ωB97X-D3(BJ) gives the metathesis reaction SnH3(CH3) + BH3 → SnH4 + BH2CH3 in the gas phase a distance between the Sn and C atoms of the reacting bond in the first reactant of 2.13 Å, a Sn-C Mayer BO (reacting bond, reactant 1) of 1.04, a Hirshfeld atomic charge on tin in reactant 1 of 0.39 e, an internuclear distance of the reacting B–H bond in the second reactant of 1.20 Å, a B–H Mayer bond order in the second reactant (reacting bond) of 0.98 and a Hirshfeld charge at the B center of the second reactant of 0.18 e.